First-principles data

Calculations on cubic Laves phase Al<sub>2</sub>Gd with r2SCAN yield an imaginary part of the interband dielectric function at 0.5 eV of 51, an imaginary part of the interband dielectric function at 0.75 eV of 51, an imaginary part of the interband dielectric function at 1 eV of 33, an imaginary part of the interband dielectric function at 1.25 eV of 29, an imaginary part of the interband dielectric function at 1.5 eV of 32 and an imaginary part of the interband dielectric function at 2 eV of 23.
With r2SCAN, we obtain for AuSrY (P4/nmm, tetragonal) an imaginary part of the interband dielectric function at 3 eV of 6.5 and an imaginary part of the interband dielectric function at 5 eV of 5.4.
With r2SCAN, we obtain for Sc6AsP3S2 (C2/m) an imaginary part of the interband dielectric function at 0.5 eV of 2.8, an imaginary part of the interband dielectric function at 0.75 eV of 0.86, an imaginary part of the interband dielectric function at 1 eV of 1.4, an imaginary part of the interband dielectric function at 1.25 eV of 3.1, an imaginary part of the interband dielectric function at 1.5 eV of 4.9 and an imaginary part of the interband dielectric function at 2 eV of 6.8.
Calculations on LaAg2Zn (Fm-3m) with r2SCAN yield an imaginary part of the interband dielectric function at 0.5 eV of 27, an imaginary part of the interband dielectric function at 0.75 eV of 24, an imaginary part of the interband dielectric function at 1 eV of 23, an imaginary part of the interband dielectric function at 1.25 eV of 30, an imaginary part of the interband dielectric function at 1.5 eV of 30 and an imaginary part of the interband dielectric function at 2 eV of 11.
Calculations on Sr3AgAu2 (Cmmm) with r2SCAN yield an imaginary part of the interband dielectric function at 3 eV of 5.7 and an imaginary part of the interband dielectric function at 5 eV of 4.7.
With r2SCAN, we obtain for MgCu2-type W<sub>2</sub>Zr an imaginary part of the interband dielectric function at 3 eV of 20 and an imaginary part of the interband dielectric function at 5 eV of 12.
With r2SCAN, we obtain for YSc2Ni (Immm) an imaginary part of the interband dielectric function at 0.5 eV of 49, an imaginary part of the interband dielectric function at 0.75 eV of 39, an imaginary part of the interband dielectric function at 1 eV of 23, an imaginary part of the interband dielectric function at 1.25 eV of 18, an imaginary part of the interband dielectric function at 1.5 eV of 16 and an imaginary part of the interband dielectric function at 2 eV of 12.
With r2SCAN, we obtain for Cu<sub>3</sub>Ga<sub>2</sub>Sr (P6/mmm, hexagonal) an imaginary part of the interband dielectric function at 3 eV of 9.1 and an imaginary part of the interband dielectric function at 5 eV of 5.8.
Calculations on Ca<sub>2</sub>Cu<sub>2</sub>Ge<sub>2</sub>Sr (R-3m, rhombohedral) with r2SCAN yield an imaginary part of the interband dielectric function at 0.5 eV of 8.4, an imaginary part of the interband dielectric function at 0.75 eV of 4.2, an imaginary part of the interband dielectric function at 1 eV of 9.2, an imaginary part of the interband dielectric function at 1.25 eV of 7.0, an imaginary part of the interband dielectric function at 1.5 eV of 4.6 and an imaginary part of the interband dielectric function at 2 eV of 16.
With r2SCAN, we obtain for As<sub>2</sub>PdY (I4/mmm, tetragonal) an imaginary part of the interband dielectric function at 0.5 eV of 109, an imaginary part of the interband dielectric function at 0.75 eV of 53, an imaginary part of the interband dielectric function at 1 eV of 36, an imaginary part of the interband dielectric function at 1.25 eV of 26, an imaginary part of the interband dielectric function at 1.5 eV of 12 and an imaginary part of the interband dielectric function at 2 eV of 11.
With r2SCAN, we obtain for AlGe<sub>3</sub>La<sub>2</sub> (Imm2, orthorhombic) an imaginary part of the interband dielectric function at 3 eV of 16 and an imaginary part of the interband dielectric function at 5 eV of 10.
With r2SCAN, we obtain for Ge<sub>2</sub>Sc<sub>3</sub> (P4/mbm, tetragonal) an imaginary part of the interband dielectric function at 0.5 eV of 28, an imaginary part of the interband dielectric function at 0.75 eV of 27, an imaginary part of the interband dielectric function at 1 eV of 24, an imaginary part of the interband dielectric function at 1.25 eV of 20, an imaginary part of the interband dielectric function at 1.5 eV of 13 and an imaginary part of the interband dielectric function at 2 eV of 18.
Calculations on Ag<sub>4</sub>O<sub>4</sub>S (I-42m, tetragonal) with r2SCAN yield an imaginary part of the interband dielectric function at 3 eV of 2.1 and an imaginary part of the interband dielectric function at 5 eV of 3.2.
With r2SCAN, we obtain for Au<sub>2</sub>BiPd<sub>9</sub> (P4/mmm, tetragonal) an imaginary part of the interband dielectric function at 3 eV of 11 and an imaginary part of the interband dielectric function at 5 eV of 5.3.
With r2SCAN, we obtain for AuCu3-type Pb<sub>3</sub>Pu an imaginary part of the interband dielectric function at 0.5 eV of 80, an imaginary part of the interband dielectric function at 0.75 eV of 77, an imaginary part of the interband dielectric function at 1 eV of 67, an imaginary part of the interband dielectric function at 1.25 eV of 56, an imaginary part of the interband dielectric function at 1.5 eV of 46 and an imaginary part of the interband dielectric function at 2 eV of 28.
Calculations on Sr2Au2Ge (C2/m) with r2SCAN yield an imaginary part of the interband dielectric function at 0.5 eV of 36, an imaginary part of the interband dielectric function at 0.75 eV of 36, an imaginary part of the interband dielectric function at 1 eV of 29, an imaginary part of the interband dielectric function at 1.25 eV of 27, an imaginary part of the interband dielectric function at 1.5 eV of 22 and an imaginary part of the interband dielectric function at 2 eV of 12.